Calculated properties

- Ca2Ni6GaC in R-3m: PBEsol+DMFT calculated VBM–CBM gap 0.00 eV
- SnSb2Se2Te2 in #119: HSE calculated VBM–CBM gap 0.00 eV
- Mg2PbHg4Se7 in #160, at a pressure of 1 GPa: HSE calculated VBM–CBM gap 0.72 eV
- silver tetrachloroaurate in #12, +4.5% axial strain in the [001] direction: PBEsol+D3(BJ) calculated VBM–CBM gap 0.42 eV